Simulation summary

CoCr(BO₃)₂ (R3̄), temperature: 300; r²SCAN+U; four-phonon scattering fraction for heat-carrying modes at 300 K from the Boltzmann transport equation with r2SCAN+U: 2.3 %; Λ50 (r2SCAN+U phonon BTE, 300 K): 78.2 nm
Pb₂TiSnO₆ (P4mm); r2SCAN; r2SCAN-calculated ε_inf: 5.76
Cs(OF₂)(PF₆) (P2₁/m); r²SCAN+rVV10; mean atomic volume: 16 A^3/atom
MgBe₂S₃ (Cc); G₀W₀@r²SCAN; calculated Eg^dir (G0W0+SOC): 5.20 eV; calculated direct QP gap minus fundamental QP gap (G_0W_0, SOC included): 0.28 eV
(110)-oriented ZnAl₂SnN₄ surface (I4̄); r2SCAN (remark: may be polar); specific surface energy: 2.3 J m-2
VMnRuOs (F4̄3m); phonons alone in PBEsol, with the spins held in order, at 300 K; electron-phonon resistivity ρe-ph at T = 300 K: 14.55 μΩ-cm; phonon-limited electron mean free path at 300 K: 16.5 nm
W₂CuGaAl₄ (P4₂/mcm); r²SCAN, with independent particles; imaginary refractive index k of the film at 365 nm: 2.79; refractive index n of the film at 365 nm: 4.13
LiAuZn₂ (Fm3̄m); r2SCAN; ΔEf: -0.4 eV per atom
RbAg₂Au₃ (Cmmm); r2SCAN; ρ: 11.07 g cm⁻³; energy relative to competing phases: 38 meV/atom; cohesive energy: 2.94 eV per atom; DOS(EF): 0.23 per eV per atom
Os₈Ga₄Sn₃Ge₆ (C2/c); r2SCAN; shear modulus G: 93 GPa; elastic modulus: 240 GPa
LuAu₃O₆ (C2/m); r2SCAN; mean atomic volume: 14 A^3/atom
(113̄)-oriented Zr₈Tc surface (C2/m); r2SCAN; work function φ: 3.9 eV